Compound, Symmetry, Functional, Result
BaSr2Sb2, "P-3m1, No. 164", mTASK, computed smallest valence-to-conduction band gap at the same k-point 3.003 eV
TaCuGaAl, "Pmmm, No. 47", HSE06, formation enthalpy -0.3 eV atom⁻¹